Simulation summary

compound, space group, case, functional, remark, result
CoAg3Cu2, "P3m1, #156", -, PET-OMat-S (machine-learned potential), -, atomic volume 14.8 Å^3/atom
NiAl2, "I4/mmm, #139", "point defect In_{Al} (10-fold site), substituted fraction x = 1/20", DFT-HSE06, -, ΔE_sub 0.67 eV
MgCdSi2P4, "I-4, #82", "point defect Hg_{Cd}, substituted fraction x = 1/4", DFT-r2SCAN, -, ΔE_sub 0.66 eV
RuIr5Ga4 (101) surface, "P4/mmm, #123", 11.2 Å thick layer, SevenNet-l3i5 (machine-learned potential), -, surface energy per unit area 1.94 J/m2
CoCrP2, P21/m, -, DFT-HSE06, -, electronic density of states near the Fermi level (within about 0.2 eV) 0.356 states/eV per atom
Ca2PtPdSn4, "Amm2, #38", "neutral point defect V_{Pt}, vs. pure elements, 32 atoms/cell", DFT-HSE06, doubtful: it includes the strain energy of another functional's geometry, energy of formation 2.39 eV
La2CoSi, "R3m, #160", -, DFT-HSE06, -, electronic density of states near the Fermi level (within about 0.4 eV) 0.563 states/eV per atom
Sr2IrGe, "R3m, #160", -, DFT-r2SCAN, -, electronic density of states near the Fermi level (within about 0.4 eV) 0.762 states/eV per atom
BeCu2I4, I-42m, "(101) surface, 10.5 Å film", DFT-HSE06, -, ⟨dNN⟩ 2.457 Å; film thickness (nucleus to nucleus) 9.287 Å; min. internuclear distance 2.370 Å
Ba3YFe2O9, "P-3m1, #164", "neutral point defect Ba_{i}, supercell of 30 atoms", DFT-r2SCAN, -, largest atomic shift in the host crystal 0.771 Å
W2Mo8Cr (001) surface, "C2/m, #12", 13.4 Å thick layer, DFT-PBEsol, -, electronic density of states near the Fermi level (within about 0.2 eV) 0.818 states/eV per atom
CrRh8 (110) surface, "I4/mmm, #139", 11.3 Å thick layer, vdW-DF-C09, -, electronic density of states near the Fermi level (within about 0.2 eV) 1.250 states/eV per atom